With DFT (PBEsol), we obtain for the (110) surface plane of Cr3Pd2 (I4/mmm, No. 139) (3.9 Å thin film) (remark: doubtful: the cells may be in different spin or electronic states, so their differences needn't come from the stated change) a workfunction of 5.01 eV.